{"formula": "TiAsCl", "sg": "P3m1, #156", "case": "+2% biaxial strain in the (0001) plane", "xc": "optB88-vdW", "elastic strain energy [meV/atom]": 6.133, "⟨σ∥⟩ (tension positive) [GPa]": 2.165}
{"formula": "PdCuSn8", "sg": "C222, #21", "case": "-1.2% uniaxial strain along [100]", "xc": "MACE-MPA-0 (machine-learned potential)", "elastic strain energy [meV/atom]": 0.509, "longitudinal stress in uniaxial tension (+) or compression (−) [GPa]": -0.554}